Computed values

With HSE06 (partly with r2SCAN force constants) + T-matrix and Boltzmann transport, we obtain for As on C's site in 3C-SiC (F-43m) (charge +1, no free-carrier scattering, 1e20 defects/cm³) (remark: the same calculation in r2SCAN missed its lab check on dopants that give free carriers; may not be converged in the phonon mesh) a lattice thermal conductivity at 300 K (with only the defect's mass change) of 242 W/(m K). With PBEsol (partly with r2SCAN force constants) + T-matrix and Boltzmann transport, we obtain for P on Al's site in zinc-blende AlAs (F-43m) (neutral, 1e20 defects/cm³) (remark: the same calculation in r2SCAN missed its lab check; from a small supercell, whose images affect the defect strongly; the force constants are rough) a lattice thermal conductivity at 300 K (free paths limited by boundaries to 20 nm) of 5.91 W/(m K), a lattice thermal conductivity at 300 K (free paths limited by boundaries to 100 nm) of 11.0 W/(m K) and a lattice thermal conductivity at 300 K (free paths limited by boundaries to 1000 nm) of 16.8 W/(m K). Calculations on a P_Zn center in wurtzite zinc monoxide (P63mc) (defect charge +3, concentration 1e20 cm⁻³, carrier-phonon scattering not included) with HSE06 (partly with r2SCAN force constants) + T-matrix and Boltzmann transport (remark: the same calculation in r2SCAN missed its lab check on dopants that give free carriers; the defect's scattering is probably a little low) yield a lattice thermal conductivity at 300 K (perpendicular to c) of 23.9 W/(m K) and a lattice thermal conductivity at 300 K (along c) of 23.8 W/(m K). With r2SCAN + T-matrix and Boltzmann transport, we obtain for a Ti_Ge center in alpha-germanium (neutral defects at 1e20 cm⁻³) (remark: this method missed its lab check) a lattice thermal conductivity at 300 K (with only the defect's mass change) of 58.1 W/(m K) and a lattice thermal conductivity at 300 K (with only the defect's force-constant change) of 34.5 W/(m K). With HSE06 (partly with r2SCAN force constants) + T-matrix and Boltzmann transport, we obtain for the In vacancy in cubic indium sesquioxide (S6 site of the In sublattice, net charge -3, 1x10^20 defects per cm^3, ignoring scattering by free electrons and holes) (remark: the same calculation in r2SCAN missed its lab check on dopants that give free carriers; the defect's scattering is probably a little low; a lower structure may have been missed; this charge state may not be the stable one) a lattice thermal conductivity at 300 K (free paths limited by boundaries to 20 nm) of 3.15 W/(m K), a lattice thermal conductivity at 300 K (free paths limited by boundaries to 100 nm) of 4.69 W/(m K) and a lattice thermal conductivity at 300 K (free paths limited by boundaries to 1000 nm) of 7.24 W/(m K). With r2SCAN + T-matrix and Boltzmann transport, we obtain for a Hf_C center in diamond (carbon) (neutral charge state) (remark: this method missed its lab check) a lattice thermal conductivity at 300 K (1e17 defects/cm³) of 2280 W/(m K), a lattice thermal conductivity at 300 K (1e18 defects/cm³) of 2020 W/(m K), a lattice thermal conductivity at 300 K (1e19 defects/cm³) of 1220 W/(m K) and a lattice thermal conductivity at 300 K (1e20 defects/cm³) of 330 W/(m K). Calculations on C on O's site in α-Al2O3 (R-3c) (charge -2, no free-carrier scattering, averaged over directions) with PBEsol (partly with r2SCAN force constants) + T-matrix and Boltzmann transport (remark: the same calculation in r2SCAN missed its lab check on dopants that give free carriers; the defect's scattering is probably a little low; the change in the bonds probably reaches beyond the atoms calculated) yield a lattice thermal conductivity at 300 K (1e17 defects/cm³) of 36.5 W/(m K), a lattice thermal conductivity at 300 K (1e18 defects/cm³) of 36.4 W/(m K), a lattice thermal conductivity at 300 K (1e19 defects/cm³) of 35.8 W/(m K), a lattice thermal conductivity at 300 K (1e20 defects/cm³) of 31.5 W/(m K) and a lattice thermal conductivity at 300 K (1e21 defects/cm³) of 19.9 W/(m K). With r2SCAN + T-matrix and Boltzmann transport, we obtain for an As_Ga center in corundum-type gallia (charge state +2, free-carrier scattering neglected, defect concentration 1 × 10²⁰ cm⁻³, directionally averaged) (remark: this method missed its lab check on dopants that give free carriers; the defect's scattering is probably a little low) a lattice thermal conductivity at 300 K (with only the defect's force-constant change) of 15.4 W/(m K). With PBEsol (partly with r2SCAN force constants) + T-matrix and Boltzmann transport, we obtain for an As_Zn center in rhombohedral IGZO (R3m) (orientationally averaged, ordered configuration, 1×10²⁰ cm⁻³ defects in the +3 charge state, without scattering by free carriers) (remark: the same calculation in r2SCAN missed its lab check on dopants that give free carriers; the defect's scattering is probably a little low; the real, disordered material conducts heat much less well) a lattice thermal conductivity at 300 K (with only the defect's force-constant change) of 16.6 W/(m K). With PBEsol (partly with r2SCAN force constants) + T-matrix and Boltzmann transport, we obtain for a Cl_i center in 2H-aluminium nitride (charge state +1, free-carrier scattering neglected, defect concentration 1 × 10²⁰ cm⁻³, directionally averaged) (remark: the same calculation in r2SCAN missed its lab check on dopants that give free carriers; the defect's scattering is probably a little low) a lattice thermal conductivity at 300 K (free paths limited by boundaries to 20 nm) of 25.4 W/(m K), a lattice thermal conductivity at 300 K (free paths limited by boundaries to 100 nm) of 48.6 W/(m K) and a lattice thermal conductivity at 300 K (free paths limited by boundaries to 1000 nm) of 78.1 W/(m K). Calculations on a B_i center in beta-trisilicon tetranitride (charge state +1, free-carrier scattering neglected, directionally averaged) with PBEsol (partly with r2SCAN force constants) + T-matrix and Boltzmann transport (remark: the same calculation in r2SCAN missed its lab check on dopants that give free carriers; the defect's scattering is probably a little low; this method makes the pure crystal's conductivity far too high) yield a lattice thermal conductivity at 300 K (1e17 defects/cm³) of 163 W/(m K), a lattice thermal conductivity at 300 K (1e18 defects/cm³) of 160 W/(m K), a lattice thermal conductivity at 300 K (1e19 defects/cm³) of 143 W/(m K), a lattice thermal conductivity at 300 K (1e20 defects/cm³) of 84.9 W/(m K) and a lattice thermal conductivity at 300 K (1e21 defects/cm³) of 34.5 W/(m K). With PBEsol (partly with r2SCAN force constants) + T-matrix and Boltzmann transport, we obtain for a Si_Ga center in wurtzite gallium mononitride (P63mc) (defect charge +1, concentration 1e20 cm⁻³, carrier-phonon scattering not included) (remark: the same calculation in r2SCAN missed its lab check on dopants that give free carriers; the defect's scattering is probably a little low) a lattice thermal conductivity at 300 K (perpendicular to c) of 156 W/(m K) and a lattice thermal conductivity at 300 K (along c) of 149 W/(m K). With HSE06 (partly with r2SCAN force constants) + T-matrix and Boltzmann transport, we obtain for a Be_Hf center in baddeleyite-type hafnium dioxide (defect charge -2, off-center Be resembling an interstitial next to a vacancy, scattering by free carriers excluded, mean over crystal directions) (remark: the same calculation in r2SCAN missed its lab check on dopants that give free carriers; the defect's scattering is probably a little low; the host's anharmonic force constants fit less well than usual) a lattice thermal conductivity at 300 K (1e17 defects/cm³) of 13.1 W/(m K), a lattice thermal conductivity at 300 K (1e18 defects/cm³) of 13.0 W/(m K), a lattice thermal conductivity at 300 K (1e19 defects/cm³) of 12.6 W/(m K), a lattice thermal conductivity at 300 K (1e20 defects/cm³) of 9.91 W/(m K) and a lattice thermal conductivity at 300 K (1e21 defects/cm³) of 4.74 W/(m K). With r2SCAN + T-matrix and Boltzmann transport, we obtain for a Fe_Si center in diamond cubic elemental silicon (Fd-3m) (charge state -1, 1 unpaired electron, free-carrier scattering neglected, defect concentration 1 × 10²⁰ cm⁻³) (remark: this method missed its lab check on dopants that give free carriers; leaves out scattering by the defect's spin or reorientation; rough, as its electronic state depends on the k-points) a lattice thermal conductivity at 300 K (with only the defect's mass change) of 124 W/(m K) and a lattice thermal conductivity at 300 K (with only the defect's force-constant change) of 47.0 W/(m K). With PBEsol (partly with r2SCAN force constants) + T-matrix and Boltzmann transport, we obtain for a Cu_i center in zinc-blende GeSi (ordered host, 1×10²⁰ defects per cm³ in charge state +1, excluding free-carrier scattering) (remark: the same calculation in r2SCAN missed its lab check on dopants that give free carriers; the real, disordered material conducts heat much less well) a lattice thermal conductivity at 300 K (with only the defect's force-constant change, as if it had no mass) of 67.9 W/(m K). Calculations on a Ga_B center in zinc-blende boron monophosphide (neutral defects at 1e20 cm⁻³) with PBEsol (partly with r2SCAN force constants) + T-matrix and Boltzmann transport (remark: the same calculation in r2SCAN missed its lab check) yield a lattice thermal conductivity at 300 K (free paths limited by boundaries to 20 nm) of 26.3 W/(m K), a lattice thermal conductivity at 300 K (free paths limited by boundaries to 100 nm) of 57.7 W/(m K) and a lattice thermal conductivity at 300 K (free paths limited by boundaries to 1000 nm) of 96.2 W/(m K). Calculations on a C_P center in zinc-blende gallium monophosphide (F-43m) (defects of charge -1, ignoring scattering from mobile carriers) with HSE06 (partly with r2SCAN force constants) + T-matrix and Boltzmann transport (remark: the same calculation in r2SCAN missed its lab check on dopants that give free carriers; the defect's scattering is probably a little low) yield a lattice thermal conductivity at 300 K (1e17 defects/cm³) of 114 W/(m K), a lattice thermal conductivity at 300 K (1e18 defects/cm³) of 113 W/(m K), a lattice thermal conductivity at 300 K (1e19 defects/cm³) of 109 W/(m K), a lattice thermal conductivity at 300 K (1e20 defects/cm³) of 84.8 W/(m K) and a lattice thermal conductivity at 300 K (1e21 defects/cm³) of 41.0 W/(m K). With r2SCAN + T-matrix and Boltzmann transport, we obtain for a Fe_B center in cubic boron nitride (F-43m) (defect charge +1, concentration 1e20 cm⁻³, carrier-phonon scattering not included) (remark: this method missed its lab check on dopants that give free carriers; the defect's scattering is probably a little low) a lattice thermal conductivity at 300 K (with only the defect's force-constant change) of 528 W/(m K). With PBEsol (partly with r2SCAN force constants) + T-matrix and Boltzmann transport, we obtain for an Ag_In center in cubic indium monophosphide (F-43m) (defect charge -2, concentration 1e20 cm⁻³, carrier-phonon scattering not included) (remark: the same calculation in r2SCAN missed its lab check on dopants that give free carriers; the defect's scattering is probably a little low; the change in the bonds probably reaches beyond the atoms calculated) a lattice thermal conductivity at 300 K (with only the defect's force-constant change) of 26.5 W/(m K). With r2SCAN + T-matrix and Boltzmann transport, we obtain for a Zr_Mg center in cubic magnesium monoxide (Fm-3m) (defect charge +2, concentration 1e20 cm⁻³, carrier-phonon scattering not included) (remark: this method missed its lab check on dopants that give free carriers; the defect's scattering is probably a little low) a lattice thermal conductivity at 300 K (free paths limited by boundaries to 20 nm) of 15.8 W/(m K), a lattice thermal conductivity at 300 K (free paths limited by boundaries to 100 nm) of 23.9 W/(m K) and a lattice thermal conductivity at 300 K (free paths limited by boundaries to 1000 nm) of 31.7 W/(m K). With r2SCAN + T-matrix and Boltzmann transport, we obtain for Sn on As's site in cubic BAs (F-43m) (charge -1, no free-carrier scattering) (remark: this method missed its lab check on dopants that give free carriers) a lattice thermal conductivity at 300 K (1e17 defects/cm³) of 1430 W/(m K), a lattice thermal conductivity at 300 K (1e18 defects/cm³) of 1260 W/(m K), a lattice thermal conductivity at 300 K (1e19 defects/cm³) of 655 W/(m K), a lattice thermal conductivity at 300 K (1e20 defects/cm³) of 193 W/(m K) and a lattice thermal conductivity at 300 K (1e21 defects/cm³) of 72.8 W/(m K). With HSE06 (partly with r2SCAN force constants) + T-matrix and Boltzmann transport, we obtain for a Zn_i center in cubic gallium monoarsenide (defect charge +2, concentration 1e20 cm⁻³, carrier-phonon scattering not included) (remark: the same calculation in r2SCAN missed its lab check on dopants that give free carriers; the defect's scattering is probably a little low) a lattice thermal conductivity at 300 K (free paths limited by boundaries to 20 nm) of 5.41 W/(m K), a lattice thermal conductivity at 300 K (free paths limited by boundaries to 100 nm) of 10.3 W/(m K) and a lattice thermal conductivity at 300 K (free paths limited by boundaries to 1000 nm) of 17.7 W/(m K).